First-principles data

According to transition-state theory on r2SCAN+rVV10, the reaction Si-C + H2 → Si-H + H-C of one molecule with one Si-C bond in non-crystalline SiOCN with 11 atom % H (represented by Si₄₀O₄₀N₁₈C₁₀H₁₄) (at one 1.83 Å bond picked as typical, with the attacked Si bonded to 1 O, 1 N and 2 C, and the leaving C to 4 Si at angles of 105°, 107° and 117° to the bond) (remark: not checked against measurements; the glass is a bond-switching model; other bonds change too; no tunnelling or back reaction) has a log₁₀ A (pre-exponential factor A in s⁻¹, with zero-point correction, 25 °C) of 8.9, a base-10 logarithm of the unimolecular rate constant in s⁻¹ for reaction of the pre-reactive complex at 400 °C of -15.2, a log10 per-bond rate (s⁻¹, equilibrated with 1 bar of gas, 400 °C) of -17.7, a log₁₀ A (pre-exponential factor A in s⁻¹, with zero-point correction, 400 °C) of 9.2, a base-10 logarithm of the unimolecular rate constant in s⁻¹ for reaction of the pre-reactive complex at 900 °C of -4.9 and a log10 per-bond rate (s⁻¹, equilibrated with 1 bar of gas, 900 °C) of -7.5. According to transition-state theory on r2SCAN+rVV10, the reaction Si-N + NH3 → Si-NH2 + H-N of one molecule with one Si-N bond in hydrogenated amorphous silicon carbonitride (SiCN:H) with 39% H (modelled as Si36N22C28H54) (at one 1.79 Å bond picked for a low product, with the attacked Si bonded to 4 N, and the leaving N to 3 Si at angles of 112° and 127° to the bond) (remark: not checked against measurements; the glass is a bond-switching model; no tunnelling or back reaction) has a log₁₀ A (pre-exponential factor A in s⁻¹, with zero-point correction, 900 °C) of 10.2.